DFT results

crystal & space group & functional & result \\
\hline
AuSr$_{2}$Ba$_{2}$ & P4/mmm & r2SCAN meta-GGA & gold electric field gradient (V$_{zz}$) 9.00 ×10²¹ V/m²; quadrupole asymmetry parameter for gold 0.00 \\
HgPb$_{2}$O$_{2}$Cl$_{2}$ & C2/m & r²SCAN+rVV10 & mercury electric field gradient (V$_{zz}$) -58.7 ×10²¹ V/m²; quadrupole asymmetry parameter for mercury 0.17; modulus of the mercury nuclear quadrupole coupling e²Qq/h 549 MHz; highest-frequency Hg NQR line 276 MHz \\